Computed values

compound	space group	case	method	remark	result
Cd6HgTe7	R3m	-	DFT-PBEsol	doubtful: the gap is so narrow that the bands may be inverted	hole mass (harmonic mean over directions) 0.086 m_e
InVO4-V	-	+2% biaxial strain in (100), no Poisson relaxation	mBJ	-	hole mass (harmonic mean over directions) 1.672 m_e
RbGeCl3	Amm2	-	DFT-PBEsol	-	hole mass (harmonic mean over directions) 0.089 m_e; energy relative to the R-3 structure -30.65 meV/atom
NiPtO4	P-3m1	-3% [0001] uniaxial strain	rVV10	doubtful: the gap is so narrow that the bands may be inverted	hole mass (harmonic mean over directions) 2.151 m_e
BaSrHgP2	Cmc21	-	DFT-r2SCAN	-	hole mass (harmonic mean over directions) 0.298 m_e
B8AsP3Sb4	C2	-	DFT-r2SCAN	-	hole mass (harmonic mean over directions) 0.320 m_e
KNbO3	P4mm	under +1.8% shear between [110] and [001]	TPSS	doubtful	hole mass (harmonic mean over directions) 1.501 m_e
Al3VO7	R3m	-	DFT-r2SCAN	-	hole mass (harmonic mean over directions) 2.046 m_e
Zn8S6TeSe	Pm	-	mBJ	-	hole mass (harmonic mean over directions) 0.626 m_e
AsOF	Cc	+3% biaxial strain in the (100) plane, other dimensions held	r²SCAN+D3(BJ)	-	hole mass (harmonic mean over directions) 1.778 m_e; energy relative to the unstrained cell 4.023 meV/atom; mean in-plane stress, positive in tension 1.209 GPa
ordered Cs0.5K0.5Te0.5Se0.5	P3m1	-	DFT-r2SCAN	-	hole mass (harmonic mean over directions) 1.881 m_e
MgMnCl4	P2/m	-	MGGAC	doubtful	hole mass (harmonic mean over directions) 1.900 m_e